Simulation summary

AlN (aluminium nitride) (No. 186), ordered alloy formed by replacing 1 out of every 6 Al atoms with Y, hexagonal wurtzite, P31m-symmetric Al$_5$YN$_6$ cell with no net charge, shear deformation in the (10-10)[-12-10] system, otherwise stress-free by r2SCAN meta-GGA -> d(Al–N) of the most stretched bond at shear strain γ = 17.5% 1.922 Å, d(Al–N) of the most stretched bond at shear strain γ = 21% 1.942 Å, d(Al–N) of the most stretched bond at shear strain γ = 24.5% 1.962 Å, d(Al–N) of the most stretched bond at shear strain γ = 28% 1.984 Å, d(Al–N) of the most stretched bond at shear strain γ = 31.5% 2.006 Å